{"formula": "ordered Sc₀.₅In₀.₂₅Al₀.₂₅N", "sg": "P2/m, No. 10", "xc": "r2SCAN", "cell parameter a [Å]": 5.382, "b-axis length [Å]": 3.169, "c-axis lattice parameter [Å]": 5.487, "mass per unit volume [g cm⁻³]": 5.418, "nearest-neighbor distance averaged over all atoms [Å]": 2.185, "angle between the a and c axes of the conventional cell [°]": 109.5}